Within ωB97X-D3(BJ), the transition state of the gas-phase reaction Zr(N(CH3)2)4 + SiH3NHSiH3 → Zr(N(SiH3)2)(N(CH3)2)3 + HN(CH3)2 (singlet path; second reactant: a molecular model of an imide bridge; surface modeled: silicon nitride) is found to have a magnitude of the imaginary wavenumber of 1008 1/cm and a Hirshfeld charge of the first reactant fragment of 0.11 e.